diamond cubic Si (Fd-3m, cubic), vacancy–hydrogen complex (Va(Si)–Hᵢ), charge 0, spin 1/2, about Cs symmetry, nucleus: H with 1 Si at 1.49 Å, part of the defect, 2.85 Å from the atom with the most spin | hybrid DFT (HSE06) | smallest-magnitude principal value of the ¹H hyperfine tensor -2.72 MHz | ¹H principal hyperfine coupling constant (intermediate in magnitude) -3.54 MHz | strongest principal component of the ¹H hyperfine interaction 8.83 MHz
theta-Al₂O₃, hydrogen interstitial defect, charge 0, spin 1/2, about Cs symmetry, nucleus: H with 1 O at 1.52 Å, part of the defect and with the most spin | hybrid DFT (HSE06) (remark: this charge is never the stable one) | smallest-magnitude principal value of the ¹H hyperfine tensor 935 MHz | ¹H principal hyperfine coupling constant (intermediate in magnitude) 949 MHz | strongest principal component of the ¹H hyperfine interaction 966 MHz
Si2N2O (Cmc21), F on O's site next to interstitial H, charge -1, spin 1/2, about Cs symmetry, nucleus: H with 2 Si at 1.76 to 1.77 Å, part of the defect, 1.76 Å from the atom with the most spin | hybrid DFT (HSE06) (remark: this charge is never the stable one) | smallest-magnitude principal value of the ¹H hyperfine tensor 258 MHz | ¹H principal hyperfine coupling constant (intermediate in magnitude) 260 MHz | strongest principal component of the ¹H hyperfine interaction 269 MHz
rutile SnO₂, vacancy–hydrogen complex (Va(Sn)–Hᵢ), charge -2, spin 1/2, about C1 symmetry, nucleus: H with 1 O at 0.98 Å, part of the defect, 3.44 Å from the atom with the most spin | hybrid DFT (HSE06) | smallest-magnitude principal value of the ¹H hyperfine tensor -1.80 MHz | ¹H principal hyperfine coupling constant (intermediate in magnitude) -1.92 MHz | strongest principal component of the ¹H hyperfine interaction 3.69 MHz
α-quartz SiO2 (P3221), F on O's site next to interstitial H, charge +1, spin 1/2, about C1 symmetry, nucleus: H with 1 Si at 1.98 Å and 2 O at 2.25 to 2.27 Å, part of the defect and with the most spin | hybrid DFT (HSE06) (remark: this charge is never the stable one) | smallest-magnitude principal value of the ¹H hyperfine tensor 1344 MHz | ¹H principal hyperfine coupling constant (intermediate in magnitude) 1344 MHz | strongest principal component of the ¹H hyperfine interaction 1366 MHz
hexagonal GaN, iron–hydrogen complex (Fe(Ga)–Hᵢ), charge 0, spin 2, about Cs symmetry, nucleus: H with 1 N at 1.02 Å and 1 Fe at 1.87 Å, part of the defect, 1.87 Å from the atom with the most spin | hybrid DFT (HSE06) | smallest-magnitude principal value of the ¹H hyperfine tensor -9.22 MHz | ¹H principal hyperfine coupling constant (intermediate in magnitude) -9.28 MHz | strongest principal component of the ¹H hyperfine interaction 19.3 MHz
w-AlN, carbon–hydrogen complex (C(N)–Hᵢ), charge +1, spin 1/2, about Cs symmetry, nucleus: H with 1 C at 1.10 Å, part of the defect, 1.1 Å from the atom with the most spin | hybrid DFT (HSE06) | smallest-magnitude principal value of the ¹H hyperfine tensor -12.6 MHz | ¹H principal hyperfine coupling constant (intermediate in magnitude) -30.8 MHz | strongest principal component of the ¹H hyperfine interaction -67.4 MHz
monoclinic HfO2 (P21/c), interstitial H next to interstitial N, charge +1, spin 1/2, about C1 symmetry, nucleus: H with 1 N at 1.05 Å and 1 Hf at 2.48 Å, part of the defect, 1.05 Å from the atom with the most spin | hybrid DFT (HSE06) (remark: this charge is never the stable one) | smallest-magnitude principal value of the ¹H hyperfine tensor 3.12 MHz | ¹H principal hyperfine coupling constant (intermediate in magnitude) -53.9 MHz | strongest principal component of the ¹H hyperfine interaction -85.5 MHz